gas-phase dissociative ionization e⁻ + SnMe3(vinyl) → SnMe2(vinyl)⁺ + CH3 + 2 e⁻ / PBE0-D3(BJ)//ωB97X-D3(BJ) (remark: not checked against measurements) / thermochemical threshold at 0 K 9.11 eV
the gas-phase dissociation SeO2(OH)2 → SeO2(OH) + OH / r²SCAN-D4//ωB97X-D3(BJ) (remark: not checked against measurements) / BDE(0 K) 2.56 eV
amorphous SiO2 slab carrying 4.1 F atoms per nm² of surface, etch step (*O)2SiF2 + COF2(g) → (*O)SiF3 + *OCOF (COF2 breaking the Si-O back bond), at the silicon atom that originally has 1.56 and 1.58 Å Si-F bonds and 1.60 and 1.61 Å Si-O bonds, losing the 1.61 Å bond, 1.45 nm² per cell / transition-state theory on HSE06-D3(BJ)//r²SCAN+rVV10 with a ωB97M-V cluster correction (remark: r2SCAN+rVV10 missed its lab check on barriers; one patch of a glass that a learned potential made; one site of one small amorphous model; the surface is metastable, as it has a lower form) / log₁₀ of the barrier-crossing rate (s⁻¹ per free site) from the gas phase at 25 °C and 1 Torr -27.3 / log₁₀ of the barrier-crossing rate (s⁻¹ per free site) from the gas phase at 250 °C and 1 Torr -15.3 / log₁₀ of the barrier-crossing rate (s⁻¹ per free site) from the gas phase at 600 °C and 1 Torr -8.7 / log10 of the rate constant in s⁻¹ for reaction from the adsorbed state at 25 °C -21.2 / log10 of the rate constant in s⁻¹ for reaction from the adsorbed state at 250 °C -7.5 / log10 of the rate constant in s⁻¹ for reaction from the adsorbed state at 600 °C -0.2
unsupported (011) nanosheet comprising 8 cationic layers of orthorhombic Pca21-HfO2, polar axis along c, each face with 1 extra O in peroxide form per 37 Å² surface cell / one-shot HSE06 on r²SCAN+rVV10 orbitals and geometries (remark: not checked against measurements; includes the effect of the field from its faces' net charge; it may have no barrier to the lower form; only metastable) / slab energy in excess of the bulk crystal and free O2 at 0 K, divided by the total area of both surfaces 1.843 J/m2 / E_form from bulk monoclinic P21/c and free molecular O2 at 0 K 605.9 meV per cation
Ru(0001) with adsorbed CO and no other surface species or termination layer, 0.99 intact molecules per nm² / RPBE (remark: the same calculation in r2SCAN+rVV10 missed its lab check) / Ead (negative values indicate attraction to the surface) -1.68 eV
the gas-phase dissociation AlMe2(acac)⁻ → AlMe(acac) + CH3⁻, acac: acetylacetonato / ωB97M-V//ωB97X-D3(BJ) (remark: not checked against measurements) / D(0 K) 4.49 eV
reaction AlH2(EtCp)* → AlH2* + (EtCp)* on Al/Co-terminated CoAl(110) / RPBE//rev-vdW-DF2 (remark: the saddle has no imaginary mode on a rigid slab; may include the slab's own magnetism) / reaction barrier measured from the adsorbed reactant 0.35 eV / energy of the activated complex relative to the reactant in the gas phase -1.58 eV
interstitial H in amorphous In-Ga oxide (In:Ga = 1:5), mean over 5 sites with 2 In + 1 Ga around the hydroxyl's O, Fermi level at the conduction band minimum, against ½H2 / hybrid DFT (HSE06) (remark: a learned potential made the glass; not checked against measurements) / E_f (q = +1) -0.02 eV
O-terminated TiN(111) (1 ML of O on the sites of the next N layer, with H on one third of the O atoms), surface Ti atom (bonded to 2 O and 3 N, and to O of the adsorbate; 1.2 Å below the adsorbate-free surface's top heavy atom; one of 2 alike) beside reacted O3 (split into O (on Ti) and O2 (on Ti)), adsorbate coverage of 1.08 per nm² / r²SCAN ΔSCF on r²SCAN+rVV10 geometries (remark: its lab check passed, but had no case like this; an idealized termination; other products may be lower) / XPS chemical shift of Ti 2p3/2 from the substrate component 0.38 eV / Ti 2p3/2 BE shift from the substrate line (initial-state part only) 0.44 eV / final-state term of ΔEB(Ti 2p3/2) relative to the substrate peak -0.06 eV
amorphous InGaZnO4, Ga atom (bonded to 4 O; 3.63 Å from the defect) at an O vacancy holding one H (charge -1; as H on metal; the missing O was bonded to 1 In and 2 Ga; nearest metals Ga at 1.5 Å, Zn at 1.6 Å, Zn at 2.3 Å, Ga at 2.5 Å and Ga at 3.0 Å) / DFT (r2SCAN) (remark: such values missed their lab check; a learned potential made the glass; metals trap two of the electrons, and in HSE06 such forms are almost never as stable as charge +1) / C_Q(⁷¹Ga) 16.2 MHz / quadrupole asymmetry parameter η 0.57
otherwise H-covered Si(001)-2×1, band of the antisymmetric B-H stretch of BH2 bonded to two Si (one mode per cell) at the reacting site after the step B2H6(g) → BH3* + BH3(g) (at the two atoms of one dimer (bare Si and bare Si)), 2.4 nm² cell / DFT-PBEsol (remark: not checked against measurements; the product may have lower forms) / infrared intensity per cell for polarization perpendicular to the surface 0.0 km/mol
hydroxylated monoclinic ZrO2(-111) with 4.5 bridging OH nm⁻², reaction O-H* + MoOF4 → O-MoOF3* + HF, surface cell area 1.33 nm², p = 10 Pa / transition-state theory on ωB97M-V//r²SCAN+rVV10 (remark: r2SCAN+rVV10 missed its lab check on sticking probabilities; a lower path may exist) / log10 of the back-reaction rate constant in s⁻¹ at 250 °C 3.1 / log10 of the reaction probability per impingement at T = 250 °C 0.0
beta-silicon nitride (P63/m, #176), C-P pair (C_Si–P_Si), charge -1, atom: P with 4 N at 1.54 to 1.69 Å, part of the defect / HSE06 ΔSCF on r²SCAN geometries (remark: such values missed their lab check, which had only other elements) / P 2p core-level shift with respect to P_Si in the +1 charge state -1.94 eV
gaseous CH3Br, name: bromomethane / ωB97X-D3(BJ) / stockholder (Hirshfeld) charge on C -0.10 e / Hirshfeld charge per H atom 0.06 e / stockholder (Hirshfeld) charge on Br -0.07 e
gas-phase reaction AlMeCl2 + NH3 → AlCl2(NH2) + CH4 / r²SCAN-D4//PBE0-D3(BJ) (remark: not checked against measurements) / molar enthalpy of reaction, Δ_rH_m, at 298 K -90.0 kJ/mol
the gas-phase addition MoO2Br2 + HI → MoO(OH)Br2I / r²SCAN-D4//ωB97X-D3(BJ) (remark: not checked against measurements) / H(products) − H(reactants) at 298 K 1.0 kJ/mol